Calculated properties

Task: estimate the optB86b-vdW result for Pb substituting for In (site 1 of 5) in In5Ga3P8 (P1) (1 in 10) (remark: doubtful: it includes the strain energy of another functional's geometry).
Answer: substitution energy E_sub 1.6 eV

Task: estimate the r2SCAN+rVV10 result for an I_S center (next to 4 Cu) in trigonal NaCu4S4 (P-3m1) (with 25% iodine).
Answer: density of states N(E) averaged over approximately EF ± 0.4 eV 0.343 states/eV per atom

Task: estimate the PBEsol result for Hf3MoRu2 (P4/mmm) (remark: without LO-TO splitting).
Answer: highest Γ-point phonon frequency 220 cm⁻¹

Q: What does LDA give for a Mo_Pt (q = 0) center (next to 4 Mg and 8 Pt) in tetragonal MgMoPt6 (P4/mmm) (supercell size: 32 atoms)?
A: The density of states N(E) averaged over approximately EF ± 0.4 eV is 0.787 states/eV per atom.

Task: estimate the sX-LDA result for a Fe_Ga center (site 2 of 3) in monoclinic Ga3AlBAs5 (Cm) (1/15 substitution).
Answer: net μ_spin per cell 3 μ_B and largest atomic spin magnetic moment 3.773 μ_B

Task: estimate the LDA result for a S_Cl center in trigonal Na3CrCl6 (P-31c) (1/24 substitution) (remark: doubtful).
Answer: net μ_spin per cell 11 μ_B and largest atomic spin magnetic moment 3.136 μ_B

Task: estimate the r2SCAN+SOC result for tetragonal YbCu2Si2 (100) (I4/mmm) (7.8-Å-thick slab) (remark: doubtful: it includes the strain energy of another functional's geometry).
Answer: surface energy γ 1.6 J/m2

Q: What does HISS+SOC give for hexagonal SrNiO3 (P63/mmc) (remark: doubtful: the cell is unstable against strain in DFT)?
A: The elastic constant C11 is 200.0 GPa, the elastic constant C12 is 65.51 GPa, the elastic constant C13 is 37.02 GPa, the elastic constant C33 is 331.6 GPa and the elastic constant C44 is -18.44 GPa.

Task: estimate the LDA result for Cr7Ge (R-3m) (close pair) (remark: doubtful: it includes the strain energy of another functional's geometry).
Answer: pair interaction energy (negative = attractive) 0.342 eV

Task: estimate the RS-DDH result for trigonal Hf5SSe9 (P3m1).
Answer: computed largest eigenvalue gap in the neighborhood of the Fermi level 1.045 eV and computed energy gap between occupied and unoccupied states 1.045 eV

Task: estimate the r2SCAN result for an In_i (q = 0) center in rhombohedral indium(I) sulfide (R-3m) (supercell size: 24 atoms).
Answer: density of states N(E) averaged over approximately EF ± 0.4 eV 0.293 states/eV per atom

Task: estimate the HSE06 result for orthorhombic Ti3Nb3C2 (Pmm2) (remark: doubtful: it includes the strain energy of another functional's geometry).
Answer: excess enthalpy over a mechanical mixture of Pmmn Nb3C and Pmmn Ti3C 20.18 meV/atom

Task: estimate the r2SCAN result for hexagonal YAuSi (11-20) (P63mc) (6.4-Å-thick slab).
Answer: workfunction 4.3 eV

Task: estimate the WC result for a V_La (q = 0) center (site 1 of 2) in C-type lanthanum oxide (supercell size: 40 atoms).
Answer: net μ_spin per cell 3 μ_B and largest atomic spin magnetic moment 0.514 μ_B

Task: estimate the r2SCAN+rVV10 result for orthorhombic Ba4AsBr5 (Immm).
Answer: mh* (harmonic average over directions) 2.622 mₑ

Task: estimate the PBEsol result for rhombohedral YBiO3 (R3c).
Answer: formation enthalpy -2.5 eV/atom

Task: estimate the HSE06 result for a Zn_Al center in tetragonal ZrCuAl2 (P4/mmm) (1/16 substitution).
Answer: density of states N(E) averaged over approximately EF ± 0.4 eV 0.315 states/eV per atom

Q: What does r2SCAN give for a V_Hf (q = 0) center in hexagonal HfZrCSb (P63mc) (32-atom simulation cell, with respect to the elemental phases)?
A: The defect formation energy is 3.9 eV.

Q: What does r2SCAN+D3(BJ) give for a V_S (q = 0) center (site 4 of 6) in monoclinic NbW3S6Te2 (Cm) (24-atom simulation cell, with respect to the elemental phases)?
A: The defect formation energy is 4.0 eV.

Task: estimate the PET-OMat-S (machine-learned potential) result for a H_i (q = 0) center in rhombohedral Sr4HfO6 (R-3c) (44-atom simulation cell, with respect to the elemental phases).
Answer: defect formation energy 0.6 eV

Task: estimate the r2SCAN result for a V_Pd (q = 0) center (10-fold site) in tetragonal Pd7SnSb2 (I4/mmm) (30-atom simulation cell, with respect to the elemental phases).
Answer: defect formation energy 1.2 eV

Task: estimate the HSE06 result for tetragonal Pd8Al (001) (I4/mmm) (5.8-Å-thick slab).
Answer: workfunction 5.0 eV

Q: What does PBEsol give for monoclinic FeIr2 (100) (C2/m) (14.0-Å-thick slab) (remark: not the ground state)?
A: The net spin moment is 0.8 μ_B/atom.

Q: What does PBEsol give for Mg2YPd (Cmcm)?
A: The density of states N(E) averaged over approximately EF ± 0.2 eV is 0.583 states/eV per atom, the Voigt–Reuss–Hill shear modulus is 29.20 GPa, the Young's modulus E in the Hill approximation is 76.20 GPa, the VRH Poisson's ratio is 0.305, the longitudinal sound velocity vl (polycrystalline) is 4.697 km/s and the transverse elastic wave velocity in the polycrystal is 2.489 km/s.